Computed values

| compound | system | functional | remark | result |
|---|---|---|---|---|
| silver–platinum neutral-atom pair in isolation | unrestricted formalism, lowest electronic state obtained | scalar-relativistic r2SCAN | - | net number of unpaired spins (2.2 Å apart) 1; net number of unpaired spins (2.4 Å apart) 1 |
| tellurium–platinum neutral-atom pair in isolation | unrestricted formalism, lowest electronic state obtained | scalar-relativistic r2SCAN | - | net number of unpaired spins (0.4 Å apart) 2; net number of unpaired spins (0.45 Å apart) 0.00; net number of unpaired spins (0.5 Å apart) 0.00; net number of unpaired spins (0.6 Å apart) 2; net number of unpaired spins (0.7 Å apart) 0.00; net number of unpaired spins (0.8 Å apart) 0.00 |
| an isolated pair of neutral B and Ta atoms | lowest electronic state found, spin-unrestricted | scalar-relativistic CCSD(T) | unlike r2SCAN's | net number of unpaired spins (0.25 Å apart) 2; net number of unpaired spins (0.35 Å apart) 2; net number of unpaired spins (0.7 Å apart) 2; net number of unpaired spins (0.8 Å apart) 2; net number of unpaired spins (1.8 Å apart) 2 |
| an isolated pair of neutral Ta and Pt atoms | lowest electronic state found, spin-unrestricted | scalar-relativistic r2SCAN | spin-contaminated, so the true ground state's may differ | net number of unpaired spins (1.5 Å apart) 1; net number of unpaired spins (1.6 Å apart) 1; net number of unpaired spins (1.8 Å apart) 1; net number of unpaired spins (2 Å apart) 1 |
| an isolated pair of neutral Ar and W atoms | lowest electronic state found, spin-unrestricted | scalar-relativistic r2SCAN | - | net number of unpaired spins (1.3 Å apart) 4; net number of unpaired spins (1.4 Å apart) 4; net number of unpaired spins (1.5 Å apart) 4; net number of unpaired spins (1.6 Å apart) 4; net number of unpaired spins (1.8 Å apart) 4; net number of unpaired spins (2 Å apart) 4 |
| an isolated pair of neutral Cr and I atoms | lowest electronic state found, spin-unrestricted | scalar-relativistic r2SCAN | - | net number of unpaired spins (1.5 Å apart) 5; net number of unpaired spins (1.6 Å apart) 5; net number of unpaired spins (1.8 Å apart) 5; net number of unpaired spins (2 Å apart) 5; net number of unpaired spins (2.2 Å apart) 5 |
| sulfur–tungsten neutral-atom pair in isolation | unrestricted formalism, lowest electronic state obtained | scalar-relativistic r2SCAN | - | net number of unpaired spins (0.6 Å apart) 0.00; net number of unpaired spins (0.7 Å apart) 2; net number of unpaired spins (0.8 Å apart) 0.00; net number of unpaired spins (0.9 Å apart) 0.00; net number of unpaired spins (1 Å apart) 0.00; net number of unpaired spins (1.1 Å apart) 0.00 |
| lithium–potassium neutral-atom pair in isolation | unrestricted formalism, lowest electronic state obtained | scalar-relativistic r2SCAN | - | net number of unpaired spins (0.6 Å apart) 2; net number of unpaired spins (0.7 Å apart) 0.00; net number of unpaired spins (0.8 Å apart) 0.00; net number of unpaired spins (0.9 Å apart) 0.00; net number of unpaired spins (1 Å apart) 0.00; net number of unpaired spins (1.1 Å apart) 0.00 |